trigonal Rb2Sn2AsBi in P3m1, trigonal | vdW-DF | cell volume per atom: 40.6 Å³ per atom
tetragonal Sr2Ag2Pd2ZnGe3 in P-4m2, tetragonal, 1 + 1 superlattice | HSE | calculated Eg: 0.00 eV
rhombohedral BaSrFeRuO6 in R-3m, rhombohedral, 2 + 2 superlattice | OFR2 | density of states within about 0.4 eV of the Fermi energy: 0.451 states/eV per atom | spin polarisation near the Fermi level: 52.07 % | largest on-site spin moment: 3.835 μ_B
silicon(IV) sulfide (SiS2), atomically thin sheet, two layers, parallel, S over a deeper S | HSE12s | calculated Eg: 2.26 eV